Formula & Space group & Method & Remark & net magnetization [μB per atom] \\
\hline
monoclinic CrVB8 & P2/m & r²SCAN+rVV10 & - & 0.00 \\
orthorhombic Sn3In3Li2 & Imm2 & r2SCAN & - & 0.00 \\
monoclinic MgCa2Te3 & P2/m & r²SCAN+rVV10 & - & 0.00 \\
hexagonal Al3Cu2Ac & P6/mmm & r2SCAN & - & 0.00 \\
hexagonal InPtNa3 & P-6m2 & r2SCAN & - & 0.00 \\
CuGaSi2As4 & I-42m & r2SCAN & - & 0.00 \\
Mn5Ge3O12 & I41/a & r²SCAN+U & - & 0.00 \\
rhombohedral NdAlB2O6 & R-3 & r2SCAN & 4f moments left out & 0.00 \\
rhombohedral V3Hf2Si & R-3m & r2SCAN & - & 0.00 \\
tetragonal AlCa2O4 & I4/mmm & r2SCAN & - & 0.14 \\
rhombohedral SnAs2S2 & R-3m & rev-vdW-DF2 & - & 0.00 \\
In2Te5(I) & - & r²SCAN+rVV10 & - & 0.00 \\
hexagonal VTa3B8 & P6/mmm & r2SCAN & the magnetic order is undecided & 0.00 \\
Cu2PdTe3 & P63/mmc & r2SCAN & - & 0.00 \\
monoclinic Cd2BiBF4 & C2 & HSE06 & - & 0.00 \\
Si3O6At & C2/m & r²SCAN+rVV10 & - & 0.00 \\
Ba3CdTe5 & P63/m & r²SCAN+rVV10 & - & 0.00 \\
wurtzite ZnS & P63mc & HSE06+D3 & - & 0.00 \\
tetragonal Rh2CaAs2 & I4/mmm & revTPSS & - & 0.00 \\
orthorhombic Sn3Lu & Cmcm & r2SCAN & - & 0.00 \\
trilayer nickelate Ni3La4O8 & - & r²SCAN+U & - & 0.00 \\
orthorhombic As2O5 & Pnma & HSE06 & - & 0.00 \\
chalcopyrite BeSiAs2 & I-42d & HSE06 & - & 0.00 \\
trigonal Au6Pd4Po4Te7 & P-3m1 & r²SCAN+rVV10 & - & 0.00 \\
CuHg2AlTe4 & I-42m & HSE06 & - & 0.00 \\
Hf3Ti2SiO12 & I41/a & r2SCAN & - & 0.00 \\
cubic ZnCd7Te8 & F-43m & r²SCAN+rVV10 & - & 0.00 \\
PdBe2 & R-3m & r2SCAN & - & 0.00 \\
LaSiO & P-3m1 & r2SCAN & - & 0.00 \\
tetragonal Cd2GeSiAs4 & I-4 & HSE06+D3 & - & 0.00 \\
monoclinic WTi2O7 & C2/m & r²SCAN+U & - & 0.00 \\
SmRhBi & Pnma & r2SCAN & 4f moments left out & 0.00 \\